First-principles data

| crystal | system | functional | triple acceptor level (2-/3-) above E$_v$ [eV] |
|---|---|---|---|
| gallium mononitride (GaN) | Cd atom occupying a Ga lattice site neighboring a Li atom occupying a Ga lattice site (CdGa–LiGa) | DFT (r2SCAN) | 1.54 |